{"formula": "amorphous 5:1:3 indium-gallium-zinc oxide", "case": "In atom (bonded to 5 O; 2.87 Å from the defect) at interstitial H (charge +1; as a hydroxyl; nearest metals Zn at 2.2 Å, Ga at 2.4 Å, In at 2.5 Å, In at 2.8 Å and In at 2.9 Å)", "xc": "LAK on r2SCAN geometries", "remark": "such values missed their lab check, which had only other elements; a learned potential made the glass", "quadrupole coupling C_Q of ¹¹⁵In [MHz]": 268}
{"formula": "amorphous ternary oxide containing indium and gallium in a mole ratio of 3 to 1", "case": "In atom (bonded to 6 O; to 5 O without the defect; 3.92 Å from the defect) at an O vacancy (charge 0; the missing O was bonded to 2 In and 1 Ga; nearest metals Ga at 1.6 Å, In at 2.0 Å, In at 2.6 Å, In at 2.9 Å and In at 3.7 Å)", "xc": "LAK on r2SCAN geometries", "remark": "such values missed their lab check, which had only other elements; a learned potential made the glass", "quadrupole coupling C_Q of ¹¹⁵In [MHz]": 115}